Computed values

| formula | system | method | remark | isotropic ¹¹⁹Sn hyperfine coupling a [MHz] | axial ¹¹⁹Sn hyperfine coupling b (A∥ = a + 2b) [MHz] |
|---|---|---|---|---|---|
| cassiterite (stannic oxide) | nitrogen at the oxygen position, charge 0, spin 1/2, about C2v symmetry, nucleus: Sn with 5 O at 2.03 to 2.07 Å and 1 N at 2.10 Å, 2.1 Å from the atom with the most spin | r²SCAN on HSE06 geometries | the isotropic part lacks core polarization | 334 | 10.1 |